* AlPO₄ (space group I4̄, tetragonal), neutral Cu in an interstitial position (Cuᵢ), under -1.5% of biaxial strain in the (001) plane, 48-atom cell: DFT (r2SCAN) (remark: doubtful) calculated widest gap near the Fermi level 1.188 eV; vs experiment: undoped AlPO4 (phase not stated): optical gap = 8.1 eV
* Hf₂CN (space group P4/mmm, tetragonal): CHGNet 0.3.0 (machine-learned potential) volume 12.1 Å³/atom
* SnBiSbTe₄ (space group C2/m, monoclinic), nanosheet, 2 layers: rVV10 hole mass (harmonic mean over directions) 0.372 m_e
* InBN₂ (space group P3m1, trigonal): DFT-LDA volume 10.0 Å³/atom
* antiperovskite La₃AlC, substitutional Sb impurity at the Al site (Sb_Al), 1 in 8: DFT (r2SCAN) (remark: doubtful: it includes the strain energy of another functional's geometry) substitution energy -2.57 eV
* Zn5S2Se2Te (space group I-4m2): Stillinger-Weber (force field) bulk modulus 84 GPa
* Si₅C (space group Imm2, orthorhombic), (100)-oriented surface, 3.5 Å film: DFT (PBEsol) ionization energy 5.21 eV
* TlGaPAs (space group R3m, rhombohedral), substitutional Pb impurity at the Ga site (Pb_Ga), 14.3% Pb: DFT (PBEsol) lattice constant a 4.177 Å, lattice constant c 20.36 Å, mean distance from the doped site to its 4 nearest neighbours 2.737 Å, change in volume per atom 3.221 %
* Ni3S2 (space group R32), Cl substituting for S, under -3% of biaxial strain in the (0001) plane, 7.14% Cl: DFT (PBE) lattice constant a 5.551 Å, lattice constant c 7.359 Å, mean distance from the doped site to its 6 nearest neighbours 2.339 Å, change in volume per atom 0.629 %
* InGa3P2As2 (space group Cm), (010) surface, 10.0 Å film: HSE06@PBE ionization energy 5.47 eV
* TaMo₂ReS₈ (space group Pmm2, orthorhombic): r²SCAN+D3(BJ) calculated widest gap near the Fermi level 0.733 eV, calculated gap between filled and empty levels 0.733 eV
* NiIn₂ (space group I4/mcm, tetragonal), (101)-oriented surface, 10.5 Å film: DFT (PBE) (remark: doubtful) density of states within about 0.2 eV of the Fermi level 0.609 states/eV per atom